Computed values

a-InGaZnO<sub>4</sub> (cooling rate 270 K/ps), O atom (bonded to 2 Ga and 1 Zn; 2.85 Å from the defect) at an O vacancy (charge +2; the missing O was bonded to 1 Ga and 2 Zn; nearest metals Ga at 2.0 Å, Ga at 3.0 Å, Zn at 3.0 Å, Zn at 3.0 Å and Ga at 3.1 Å) / DFT-r2SCAN (remark: not checked against measurements; a learned potential made the glass; includes a lasting rearrangement of the glass; without the cell's charged background, about 0.2 eV higher per unit of positive charge; with the core hole its sign may differ) / initial-state O 1s binding-energy shift (relative to its element's mean in the defect-free film): 0.45 eV / initial-state O 1s binding-energy shift (relative to the same atom without the defect): 0.19 eV